First-principles data

The (11-20) facet of ordered Ba0.5Ca0.5CuSi (space group P-3m1, trigonal) (film thickness 6.1 Å) was studied in r²SCAN, where its work function Φ equals 2.97 eV. Within optPBE-vdW, the (110) facet of Nb2MoCo (space group Fm-3m, cubic) (film thickness 4.4 Å) is found to have a work function Φ of 4.45 eV. Within r²SCAN, the (110) facet of ordered Sn0.4Si0.2Ge0.4 (space group C2/m, monoclinic) (film thickness 9.7 Å) is found to have a work function Φ of 4.37 eV. The (010) facet of WPt5 (space group Cmmm, orthorhombic) (film thickness 11.7 Å) was studied in HSE, where its work function Φ equals 4.93 eV. Within HSE, the (110) facet of Pd4AuSn (space group C2/m, monoclinic) (film thickness 3.6 Å) is found to have a work function Φ of 4.42 eV. The (10-11) surface of CaMg6Zn6 (space group P6/mmm) (8.4 Å film) was studied in GGA-PBEsol, where its work function Φ equals 3.83 eV. Within GGA-PBEsol, the (100) facet of FeB (iron monoboride) (space group Cmcm, orthorhombic) (film thickness 8.5 Å) is found to have a work function Φ of 4.74 eV. Measurements on FeB (Pnma) find a work function of 3.6 eV. Within r²SCAN, the (100) facet of LaRu2SiAs (space group I4mm, tetragonal) (film thickness 8.4 Å) is found to have a work function Φ of 4.00 eV. The (110) facet of Co4Pt (space group I4/m, tetragonal) (film thickness 12.0 Å) was studied in HSE, where its work function Φ equals 3.89 eV. The (0001) facet of Ir (iridium) (space group R-3m, rhombohedral) (film thickness 13.3 Å) was studied in vdW-DF-C09, where its work function Φ equals 5.56 eV. Experimentally, Ir (Fm-3m) has a work function of 5.3 eV (clean surface in vacuum). The (100) facet of YNiAl2 (space group Cmmm, orthorhombic) (film thickness 4.2 Å) was studied in GGA-PBEsol, where its work function Φ equals 3.86 eV. Within rev-vdW-DF2, the (100) surface of Ca2PdH4 (space group I4/mmm) (8.8 Å film) is found to have a work function Φ of 3.77 eV.